Computed values

Task: estimate the PBEsol result for CaAs in P-62m.
Answer: D<sub>calc</sub> 3.74 g/cm³ and electronic density of states at the Fermi level N(E<sub>F</sub>) 0.09 per eV per atom

Task: estimate the r2SCAN result for LiAlF4 in Imm2.
Answer: D<sub>calc</sub> 1.91 g/cm³ and cohesive energy 5.00 eV per atom

Q: What does r²SCAN+rVV10 give for In<sub>3</sub>AsSe<sub>3</sub> in Cmc2<sub>1</sub>?
A: The D<sub>calc</sub> is 5.47 g/cm³, the formation energy ΔE<sub>cp</sub> relative to the most competing phases is 2 meV atom⁻¹ and the cohesive energy is 3.31 eV per atom.

Task: estimate the r²SCAN+rVV10 result for PbI2 in Pnma.
Answer: D<sub>calc</sub> 5.90 g/cm³, formation energy ΔE<sub>cp</sub> relative to the most competing phases 20 meV atom⁻¹ and cohesive energy 2.72 eV per atom
In the lab, PbI2 (2H, P-3m1) shows a density of 6.16 g/cm³. In the lab, PbI2 (P-3m1) shows a cohesive energy of 140.5 kcal/mol, or 2.031 eV per atom (298 K).